Formula	Space group	Method	Remark	Computed band gap [eV]
K<sub>2</sub>NiSb<sub>2</sub>	Cmcm, No. 63	r2SCAN	-	0.22
Co<sub>2</sub>Cr<sub>3</sub>O<sub>12</sub>	Pbcn, No. 60	HSE06	-	3.04
LiAgF<sub>6</sub>	R-3, No. 148	HSE06	-	3.36
CdZnTeSe	R3m, No. 160	r²SCAN+rVV10	-	1.18
HoCo2Si2	I4/mmm	r2SCAN	4f levels left out	0.00
CaCu<sub>2</sub>SiS<sub>4</sub>	I-42m, No. 121	HSE06	-	3.11
LaPdGa<sub>6</sub>	P4/mmm, No. 123	r2SCAN	-	0.00
BaSnO<sub>2</sub>	P2<sub>1</sub>/c, No. 14	HSE06	-	2.22